DFT results

DD-r2SCAN gives a native Si interstitial in diamond cubic Si [Fd3̄m] (total spin moment of 0 μB in the 0 charge state and 1 μB in the -1 charge state) (remark: such values missed their lab check) a reorganization energy in charge state 0, from the optimized geometry of charge state -1 of 0.06 eV, a SHR in charge state 0, from the geometry of charge state -1 of 3.0, an effective mode energy in charge state 0, one-dimensional 0/-1 configuration coordinate of 21 meV, a reorganization energy in charge state -1, from the optimized geometry of charge state 0 of 0.06 eV, a SHR in charge state -1, from the geometry of charge state 0 of 2.9 and an effective mode energy in charge state -1, one-dimensional 0/-1 configuration coordinate of 21 meV.

r2SCAN predicts that Mg on the Hf site in ferroelectric orthorhombic HfO₂ (total spin moment of 1 μB in the -1 charge state and 0 μB in the -2 charge state) (remark: one charge is never the lowest (negative U); from an extrapolated curve; such values missed their lab check) has a reorganization energy in charge state -1, from the optimized geometry of charge state -2 of 0.83 eV and a SHR in charge state -1, from the geometry of charge state -2 of 24.